Computed values

Crystal & Symmetry & Case & expt. & Functional & Result \\
\hline
Al2O3 & R3m & +1.5% biaxial strain in the (0001) plane & unstrained Al2O3 (alumina): thermal conductivity 30 W/(m K) (ceramic, 298 K); unstrained Al2O3 (corundum, R-3c): thermal conductivity 0.3 W/(cm K) (in the basal plane, 298 K); unstrained Al2O3 (sapphire, R-3c): thermal conductivity 40 W/(m K) (single crystal, along c, 298 K) & PBEsol & lowest optical-branch frequency at the BZ center (negative for an imaginary mode) 219.9 cm^-1; isotropic average of the lattice thermal conductivity tensor at 300 K 16.06 W/m-K; κ_lat ⊥ c at 300 K 15.71 W/m-K; κL along the c axis at 300 K 16.77 W/m-K; κl,avg (300 K, no isotope scattering) 16.07 W/m-K \\
MgCd3Te4 & P3m1 & +2% uniaxial strain along [1-100] & - & MACE-MPA-0 (machine-learned potential) & lowest optical-branch frequency at the BZ center (negative for an imaginary mode) 23.61 cm^-1 \\
Nb₂B & R3̄m & constrained to the Zr₂B lattice & - & r2SCAN & lowest optical-branch frequency at the BZ center (negative for an imaginary mode) -89.22 cm^-1 \\
La₂Ag₄ZnIn₃ & Amm2 & - & - & r2SCAN & lowest optical-branch frequency at the BZ center (negative for an imaginary mode) 22.70 cm^-1 \\